Computed values

According to SCAN+rVV10, Hg substituting for Zn (site 4 of 4) in Ir3Zn7 in P-1 (1 in 21) has a DOS within ~0.4 eV of E$_{F}$ of 0.285 states/eV per atom. According to DFT-PBEsol, the (110) facet of Au-Al compound AuAl in P4/nmm (10.0 Å film) has a surface energy γ of 0.64 J/m2. According to MACE-MPA-0 (machine-learned potential), the neutral Rb vacancy in rubidium iron selenide RbFeSe$_{2}$ in C2/c (32-atom cell, from the pure elements) has a formation energy of 2.23 eV. At the DFT-r2SCAN level, neutral antisite Zn on the Ti sublattice (site 2 of 5) in Ti-Zn-Ga compound Ti$_{12}$ZnGa$_{3}$ in P4/mmm (32-atom cell) shows a DOS within ~0.4 eV of E$_{F}$ of 1.015 states/eV per atom. At the HISS level, the (001) facet of magnesium niobium sulfide MgNb$_{2}$S$_{4}$ in Pnnm (6.7 Å film) shows a calculated lowest direct band-gap energy E$_{dir}$ of 0.679 eV. At the MACE-MPA-0 (machine-learned potential) level, Al$_{2}$C$_{3}$NO$_{2}$Ti$_{8}$ in Cm shows a mean atomic volume of 11.8 Å3/atom. According to r²SCAN+SOC, a neutral N interstitial in Mg2TiSn in P4/mmm (32-atom cell, from the pure elements) (remark: doubtful: it includes the strain energy of another functional's geometry) has a formation energy of -2.42 eV. At the PET-OMat-S (machine-learned potential) level, the Ti-Zn-Al compound Ti$_{5}$Zn$_{4}$Al in P4/mmm shows a stiffness matrix element C44 of 93.78 GPa and a Poisson's ratio from the Hill-averaged bulk and shear moduli of 0.307.